Computed values

Task: estimate the DFT-PBE result for ordered Ta<sub>0.5</sub>Nb<sub>0.5</sub>As<sub>0.5</sub>P<sub>0.5</sub> [Pmm2] (m/n superlattice, m = 1, n = 1).
Answer: mean nearest-neighbour (NN) distance of tantalum for a coordination number of 6 2.589 angstrom

Q: What does revPBE+D3(BJ)+SOC give for a two-dimensional crystal of Cd<sub>2</sub>AsI?
A: The ionization potential is 4.0 eV.